Calculations on the 12-cation-layer free-standing (010) slab of C2/m θ-Al2O3 (indices based on a 11.8 × 2.9 × 5.6 Å unit cell, bare surfaces) with r2SCAN+rVV10 (remark: not checked against measurements) yield a surface stress along the cell's 5.61 Å edge (positive if tensile) of -0.40 N/m, a surface stress perpendicular to the cell's 5.61 Å edge (positive if tensile) of 3.41 N/m and a magnitude of the shear surface stress along the cell's 5.61 Å edge of 0.56 N/m.